First-principles data

According to HSE06, In3AsSb2 (space group P-3m1) (ordered P3m1 structure with 17% unlike-atom pairs) (remark: doubtful: it includes the strain energy of another functional's geometry) has an energy relative to the P-3m1 ordering with 33% unlike pairs of -1.098 meV atom⁻¹.
According to LDA (VWN), Ba3OS2 (space group P-3m1) (ordered P-3m1 structure with 17% unlike-atom pairs) (remark: doubtful: it includes the strain energy of another functional's geometry) has an energy relative to the P-3m1 ordering with 33% unlike pairs of -0.846 meV atom⁻¹.